Calculated properties

| crystal | symmetry | case | theory | remark | WF [eV] |
|---|---|---|---|---|---|
| Ag2 Au3(110) surface | P4/m | 9.0 Å film | LDA | doubtful | 4.74 |
| CrB-type NdPt(100) surface | - | 5.8 Å film | PBEsol | - | 3.18 |
| Ga1 Ni1 Zr1(101̄0) surface | P6̄2m | 5.9 Å film | r²SCAN | - | 3.78 |
| Bi1 Te2 Y3(100) surface | C2/m | 12.3 Å film | r²SCAN | - | 3.20 |
| In1 Pd1 Pt1 Y1 | - | (110) surface slab, about 12 Å thick, with Al for the outermost In | r²SCAN | - | 3.45 |
| Au4 Pd1 Sc1(010) surface | C2/m | 17.3 Å film | HSE12s | - | 4.71 |
| Cu2 La3(101) surface | I4/mmm | 10.7 Å film | r²SCAN | - | 3.22 |
| Cl3 F1 Rb2 V1(100) surface | Immm | 6.3 Å film | PBEsol | not the ground state | 2.23 |
| Hf2 S5 Se1 Ti1 | - | Sb-for-Hf substitution (Sb_{Hf}) (next to 6 S) in a sheet, 25% Sb | TASK | - | 5.97 |
| Ga3 Mg2 Pd2(001) surface | C2/m | 12.4 Å film | PBEsol | - | 4.08 |
| Sc5 Si3(101) surface | I4/mcm | 9.5 Å film | r²SCAN | - | 3.42 |
| In1 Sb1 Te2(101̄0) surface | R3̄m | 3.8 Å film | PBEsol | - | 4.76 |
| Ge2 La2 N1 Sc2(100) surface | I4/mmm | 4.4 Å film | PBEsol | - | 2.61 |
| As1 Pd1 Y1 | - | (100) surface slab, about 14 Å thick (on the ordered crystal's own axes), with Lu for the outermost Y | HSE06 | - | 2.47 |
| FeRh3Al2 | P4/mmm | (101) surface, 11.2 Å film | HSE06 | - | 4.09 |
| WSnS4 | Cm | sheet, 1 layer | LDA | - | 6.13 |
| Ba1 Ir1 Ni1 Zn1(112̄0) surface | R3m | 8.5 Å film | BEEF-vdW | - | 3.41 |
| La2 Pd1 Pt1 | - | (112̄0) surface slab, about 8 Å thick ({110} on the underlying cubic axes), with Lu for the outermost La | rev-vdW-DF2 | - | 3.90 |
| Hf2 N1 Ti1(010) surface | Immm | 10.2 Å film | r²SCAN+D3(BJ)-ATM | - | 3.43 |
| Ag4Cu | P4/mmm | (110) surface, 8.0 Å film | r²SCAN | - | 4.27 |
| Ag1 O3 Se1 | P2₁/m | 2D slab, 1 layer | r²SCAN+D3(BJ) | - | 5.92 |
| Cu1 Mg4 Zn1(100) surface | I422 | 16.4 Å film | PBEsol | - | 3.52 |
| Cu1 Pd2 Zr1(100) surface | Pmmn | 9.1 Å film | vdW-DF3-opt1 | - | 4.60 |
| Ca1 P1 Pt1(112̄0) surface | P6₃/mmc | 4.0 Å film | PBEsol | - | 3.98 |
| Hf2 S5 Te3 Zr2 | Pm | 2D slab, 3 layers | r²SCAN+D3(BJ)-ATM | doubtful | 5.11 |
| Np1 O1 Se1(100) surface | P4/nmm | 9.5 Å film | SOGGA | doubtful | 4.43 |
| Ti4SnBiN2 | P-6m2 | (11-20) surface, 8.0 Å film | v2-sregTM | - | 3.85 |
| Au2 Ga1 Sc1 Zn2(112̄0) surface | P3̄m1 | 6.7 Å film | PBEsol | - | 4.41 |
| ordered Mg₀.₈Zn₀.₂Ag(110) surface | P4/mmm | 6.9 Å film | PBEsol | - | 4.11 |
| Ga5 Ni4 Ru1(110) surface | P4/mmm | 6.2 Å film | r²SCAN | - | 4.81 |
| Ru2 Ti3(101) surface | P4/mmm | 9.0 Å film | HSEsol | - | 3.78 |
| Ba1 Pt4 Si4(001) surface | I4/m | 9.2 Å film | r²SCAN+SOC | - | 4.07 |